orthorhombic AgZnSr8 (space group No. 65); r²SCAN+rVV10; volume per atom: 44 Å³ per atom
tetragonal Ni2Nd2Mg (space group No. 127); PET-OMat-S (machine-learned potential); volume per atom: 22 Å³ per atom
rhombohedral ordered Mg0.4Zn0.6S0.2Te0.8 (space group No. 160); GGA-PBEsol; volume per atom: 28 Å³ per atom
monoclinic Te2As2S (space group No. 12); PET-OMAD-S+D3(BJ) (machine-learned potential); volume per atom: 23 Å³ per atom